Task: estimate the BEEF-vdW + harmonic transition-state theory on rescaled rev-vdW-DF2 geometries and vibrations result for C in-diffusion at the ferromagnetic Co(0001) surface (2.1 C atoms per nm², from the lowest-energy adsorption site to the lowest-energy subsurface site at depth ≤ 2.15 Å) (remark: the same calculation in rev-vdW-DF2 missed its lab check).
Answer: log10 of the rate coefficient in 1/s at 200 °C 0.9, log10 of the rate coefficient in 1/s at 300 °C 3.0 and log10 of the rate coefficient in 1/s at 400 °C 4.5

Q: What does HSE06 on r2SCAN geometries give for GaAlAs2 (P-4m2) at a substitutional Se doping level of 1.4×10²¹/cm³ (6.25% of As positions) (ordered alloy, neutral dopants in a periodic supercell, undoped r2SCAN lattice parameters, without SOC) (remark: not checked against measurements)?
A: The Fermi velocity relative to that of the undoped band, corrected for supercell zone folding is 0.98, the spectral weight retained by the unfolded band at EF is 95 %, the Se band character at EF is 4.4 % and the site-projected band weight at the Fermi surface (replaced atom, before doping) is 2.5 %.

Q: What does DFT-LDA give for CaTiO3 (perovskite, 8 f.u. cell, 1 Zn in place of Ti, 2 La in place of Ca) (lowest-energy configuration found, zero stress, space group P1, pseudocubic axes with a ≤ b ≤ c) (remark: not checked against measurements)?
A: The unit-cell dimension a is 3.796 angstrom, the lattice parameter b is 3.811 angstrom, the c is 3.811 angstrom and the V_cell/Z is 55.13 Å³.

Q: What does rev-vdW-DF2 give for Sb2Te3 [R-3m] (tetradymite structure, (0001)[1-100] shear, other stresses relaxed) (remark: not checked against measurements)?
A: The engineering shear strain at peak shear stress is 5.2 %.

Q: What does ωB97M-V with measured sublimation enthalpies give for the reaction MoCp2Cl2(g) + 10/3 O3(g) → Mo(s) + Cl2(g) + 10 CO(g) + 5 H2(g) (remark: this method missed its lab check)?
A: The reaction enthalpy at 298 K is -17.48 eV.

Task: estimate the LDA on PBEsol geometries result for a random distribution of interstitial oxygen in CoSi [P213] (c = 12.0/100 per lattice site, FM starting guess) (remark: a cell changed shape, which a film might not allow; not fully relaxed).
Answer: DOS at EF 0.47 states/(eV atom)

Q: What does rev-vdW-DF2//r2SCAN+rVV10 give for the reaction In-O-H* + SiCl4 → In-O-SiCl3* + HCl (next cycle's ligand exchange; following O-H* + InMe3 → O-InMe2* + CH4 and then O-InMe2* + H2O → O-InMe(OH)* + CH4 and then O-InMe(OH)* + H2O → O-In(OH)2* + CH4; the grafted In is bonded to one O and one OH of the surface) on α-cristobalite SiO2(101) surface with 4.9 single silanol groups/nm² (1.63 nm² surface cell) (remark: not checked against measurements; other bonds change too; the starting surface has a lower form)?
A: The net energy change from isolated reactants to isolated products is -0.42 eV, the ΔE (separated reactants → adsorbed products, before desorption) is -0.88 eV and the energy change on desorption of the product molecule (adsorbed → gas) is 0.46 eV.

Q: What does RPBE on r2SCAN geometries give for Mn diffusion via vacancies in ZrC [Fm-3m] (substitutional on the C site, paired with V_C) (remark: not checked against measurements; a lower path may be missing; activation energies built on it missed their lab check)?
A: The Em (3D) is 1.99 eV and the energy of the highest solute–vacancy exchange transition state above the lowest-energy solute–vacancy pair is 1.99 eV.

Q: What does r2SCAN+rVV10 give for the reaction W-O + HCl → W-Cl + H-O of one molecule with one W-O bond in glassy WO3 (at a typical W–O–W linkage of 124°, breaking bond 1.81 Å, target W bonded to 4 O, leaving O to 2 W) (remark: this method missed its lab check on reaction energies; a learned potential made the glass; its cells are open ones, with large voids; the search is unsure in glasses with a metal; the attacked bond doesn't fully break)?
A: The reaction energy ΔE referenced to the isolated molecule and the bare glass, negative if favorable is -0.14 eV.

Task: estimate the r2SCAN+rVV10 result for the etch step (*Si)Si(OH)3 + HF(g) → *SiH + SiF(OH)3(g) (HF breaking the last Si-Si back bond; once the site has reacted with 2 H2O) on (110) surface of silicon with every outermost atom terminated by a single hydrogen atom (1.25 nm² supercell) (remark: not checked against measurements; may include the relief of strain in an etched pit).
Answer: net energy change from isolated reactants to isolated products -2.93 eV, energy of the adsorbed products relative to the separated reactants -3.24 eV and energy required to desorb the volatile reaction product 0.31 eV

Task: estimate the HSE result for a Zr dopant on an Al site paired with a Ti dopant on an Al site (ZrAl–TiAl) in 2H-AlN (global-minimum configuration found for each charge state) (remark: not checked against measurements).
Answer: ε(+/0) − Ev 4.07 eV, pressure coefficient of ε(+1/0) − EV 2 meV/GPa and pressure coefficient of the depth of the (+1/0) charge transition level below the conduction band edge 42 meV/GPa

Task: estimate the ωB97M-V//ωB97X-D3(BJ) result for gaseous Ni(CH3S)Cl.
Answer: ground-state spin multiplicity 3

Q: What does r2SCAN with a full core hole give for an O atom (neighbours Zn at 1.89 Å (which has 4 O), In at 2.12 Å (5 O), Zn at 2.13 Å (5 O), In at 2.32 Å (6 O)) in indium zinc oxide (amorphous, 2 In per 1 Zn) (no defects, quench #7, broadening = 1 eV, energy calibrated to expt. ZnO peak) (remark: not checked against measurements; a learned potential made the glass)?
A: The O K-edge XAS peak cross-section (1st of 3 peaks) is 1.16 Mb, the X-ray absorption cross-section σ at the 2nd of 3 O K-edge peaks is 0.92 Mb and the σ_peak (O K-edge XAS, peak 3 of 3) is 0.40 Mb.

Task: estimate the r²SCAN result for aluminum interstitial in amorphous Ru50Ti50 (atom relaxed after insertion at the largest voids, unweighted mean over sites) (remark: not checked against measurements; a learned potential made the glass).
Answer: solution energy referenced to bulk Al -0.61 eV and solution energy at the saddle point of the lowest-barrier hop, relative to bulk Al 0.73 eV

Q: What does r²SCAN give for a Ga atom (bonded to 4 O; 3.74 Å from the defect) at an O vacancy (charge 0; the missing O was bonded to 1 Ga and 3 Zn; nearest metals Ga at 1.4 Å, Zn at 1.7 Å, Zn at 1.7 Å, Zn at 2.3 Å and Zn at 3.3 Å) in amorphous In-Ga-Zn oxide (In:Ga:Zn = 1:1:2) (remark: not checked against measurements; a learned potential made the glass; with the core hole its sign may differ)?
A: The ΔEB(Ga 1s, initial state) with respect to the pristine-film Ga average is -0.09 eV and the initial-state gallium 1s core-electron binding energy minus that of the same atom without the defect is -0.07 eV.

Q: What does r2SCAN+rVV10 with HSE06 band edges give for a Ni dopant on a Ge site (NiGe) in Ge4SeS3 [P-1] (ordered-alloy cell, site 2i, S coordination number 3, mean interatomic distance to these S atoms 2.44 Å) (remark: such peaks were too low in GaN; this method missed its lab check on levels)?
A: The peak photon energy emitted if electron capture by the 0 charge state is radiative is 0.77 eV.